First-principles data

* GaRhZr₂ (space group P2₁/m, #11): r2SCAN product of resistivity and electron mean free path along the least favourable axis 23.6 ×10⁻¹⁶ Ω m²
* Y5Rh2Sb (space group I4/mcm): r2SCAN product of resistivity and electron mean free path along the least favourable axis 26.0 ×10⁻¹⁶ Ω m²
* Al₂MnSc₈ (space group Immm, #71): r2SCAN product of resistivity and electron mean free path along the least favourable axis 49.9 ×10⁻¹⁶ Ω m², degree of spin polarization of the current 18 %
* Ni₃Pt₃Rh₂ (space group Immm, #71): r2SCAN product of resistivity and electron mean free path along the least favourable axis 9.39 ×10⁻¹⁶ Ω m², degree of spin polarization of the current -5 %
* La₂Rh (space group Cmcm, #63): r2SCAN product of resistivity and electron mean free path along the least favourable axis 24.2 ×10⁻¹⁶ Ω m²
* Ba₃Cu₂In₉ (space group Immm, #71): r2SCAN product of resistivity and electron mean free path along the least favourable axis 31.6 ×10⁻¹⁶ Ω m²
* Sc5Ir4Ag (space group P4/mmm): r2SCAN product of resistivity and electron mean free path along the least favourable axis 24.9 ×10⁻¹⁶ Ω m²
* Pd₃S₁₆Ta₄ (space group C2/m, #12): r2SCAN+rVV10 product of resistivity and electron mean free path along the least favourable axis 877 ×10⁻¹⁶ Ω m²
* Ag₂CaMg (space group R3̄m, #166): r2SCAN product of resistivity and electron mean free path along the least favourable axis 15.8 ×10⁻¹⁶ Ω m²
* SSe₂Y₄ (space group R3̄m, #166): r2SCAN+rVV10 product of resistivity and electron mean free path along the least favourable axis 26.7 ×10⁻¹⁶ Ω m², degree of spin polarization of the current -18 %
* CuPd₃Sc₂ (space group P3̄m1, #164): r2SCAN product of resistivity and electron mean free path along the least favourable axis 12.6 ×10⁻¹⁶ Ω m²
* Hf₂Mg₂Rh₃ (space group R3̄m, #166): r2SCAN product of resistivity and electron mean free path along the least favourable axis 22.8 ×10⁻¹⁶ Ω m²
* AgBa₂Pt₃Sb₄ (space group P4̄m2, #115): r2SCAN+rVV10 product of resistivity and electron mean free path along the least favourable axis 41.4 ×10⁻¹⁶ Ω m²
* PtRhSe₄ (space group C2/m, #12): r2SCAN+rVV10 product of resistivity and electron mean free path along the least favourable axis 37.9 ×10⁻¹⁶ Ω m²
* AlGa₂Pt (space group Cmcm, #63): r2SCAN product of resistivity and electron mean free path along the least favourable axis 18.0 ×10⁻¹⁶ Ω m²
* Mn₂P (space group P4/nmm, #129): r2SCAN product of resistivity and electron mean free path along the least favourable axis 62.8 ×10⁻¹⁶ Ω m²
* Al₄C₄Hf (space group P3̄m1, #164): r2SCAN product of resistivity and electron mean free path along the least favourable axis 576 ×10⁻¹⁶ Ω m²
* AlCu₈Zn₂ (space group Immm, #71): r2SCAN product of resistivity and electron mean free path along the least favourable axis 8.88 ×10⁻¹⁶ Ω m²
* BiRh₂Te₂ (space group P6₃/mmc, #194): r2SCAN+rVV10 product of resistivity and electron mean free path along the least favourable axis 36.6 ×10⁻¹⁶ Ω m²
* Cu₆NbTe₈Ti (space group P4̄m2, #115): r2SCAN+rVV10 product of resistivity and electron mean free path along the least favourable axis 40.1 ×10⁻¹⁶ Ω m²
* Pr3Si2 (space group P4/mbm): r2SCAN product of resistivity and electron mean free path along the least favourable axis 33.1 ×10⁻¹⁶ Ω m², degree of spin polarization of the current 34 %
* VPdGa2 (space group P4/mmm): r2SCAN product of resistivity and electron mean free path along the least favourable axis 24.3 ×10⁻¹⁶ Ω m²
* SrAuSi2 (space group P21/m): r2SCAN product of resistivity and electron mean free path along the least favourable axis 136 ×10⁻¹⁶ Ω m²
* Ni₃Pd₂Pt₆ (space group P1̄, #2): r2SCAN product of resistivity and electron mean free path along the least favourable axis 14.0 ×10⁻¹⁶ Ω m², degree of spin polarization of the current 30 %
* HfCu2P2 (space group P-3m1): r2SCAN product of resistivity and electron mean free path along the least favourable axis 54.4 ×10⁻¹⁶ Ω m²
* AuTiZn (space group P6̄2m, #189): r2SCAN product of resistivity and electron mean free path along the least favourable axis 76.6 ×10⁻¹⁶ Ω m², degree of spin polarization of the current -4 %
* Al₄Ga₄Mg (space group I4/mmm, #139): r2SCAN product of resistivity and electron mean free path along the least favourable axis 7.68 ×10⁻¹⁶ Ω m²
* Co₂Si₄Zr₃ (space group C2/m, #12): r2SCAN product of resistivity and electron mean free path along the least favourable axis 55.6 ×10⁻¹⁶ Ω m²
* Co₂La₆Pd (space group P3̄1m, #162): r2SCAN+rVV10 product of resistivity and electron mean free path along the least favourable axis 21.9 ×10⁻¹⁶ Ω m²
* Pt₂Sc₃Zn (space group P3̄m1, #164): r2SCAN product of resistivity and electron mean free path along the least favourable axis 16.8 ×10⁻¹⁶ Ω m²
* Pt₂TaV₅ (space group P4̄m2, #115): r2SCAN product of resistivity and electron mean free path along the least favourable axis 17.8 ×10⁻¹⁶ Ω m²
* Ca₈Rh₂Sn (space group C2/m, #12): r2SCAN product of resistivity and electron mean free path along the least favourable axis 44.3 ×10⁻¹⁶ Ω m²